DFT results

| Crystal | Space group | Case | Method | Remark | Result |
|---|---|---|---|---|---|
| gas-phase DEA reaction e⁻ + AlF → Al⁻ + F | - | - | ωB97M-V//ωB97X-D3(BJ) | not checked against measurements | E<sub>th</sub> (thermochemical, 0 K) 6.69 eV |
| IrAl | Pm-3m | free-standing 1.21 nm diameter [110] nanowire, 36 atoms per repeat, as Al18Ir18, 300 K, current along the wire | RPBE on rescaled r2SCAN geometries | not checked against measurements; functionals differ widely on its moments | G<sub>ball</sub> 10.5 G₀; Sharvin conductance per unit cross section G<sub>Sh</sub>/A 0.696 ×10¹⁵ S/m²; ballistic conductance per unit area relative to bulk 2.17; conductivity ratio σ/σ<sub>bulk</sub> assuming equal, constant relaxation times 0.865; majority-spin ballistic conductance fraction G<sub>maj</sub>/(G<sub>maj</sub> + G<sub>min</sub>) 49 % |